Formula; Symmetry; Theory; Result; experiment
CoF3; C2/m, No. 12; PBE+U; mass density 3.54 g/cm³; CoF3 (phase not stated): density = 3.88 g/cm³ (hexagonal crystals)
La2YIr2; P4/mbm, No. 127; DFT-r2SCAN; "mass density 9.91 g/cm³; E_compound − E_competing phases 93 meV atom⁻¹; E_coh 5.93 eV atom⁻¹; total DOS at the Fermi energy 0.91 per eV per atom"; -
GePH2; I41, No. 80; DFT-r2SCAN; "mass density 2.18 g/cm³; E_compound − E_competing phases 86 meV atom⁻¹; E_coh 2.92 eV atom⁻¹"; -
Mo3B; P6322, No. 182; DFT-r2SCAN; "mass density 8.99 g/cm³; E_compound − E_competing phases 308 meV atom⁻¹; E_coh 5.73 eV atom⁻¹; total DOS at the Fermi energy 0.45 per eV per atom"; -